ScNbN2Br2 (P2/c, No. 13), (010) facet / r²SCAN+rVV10 / IP: 6.81 eV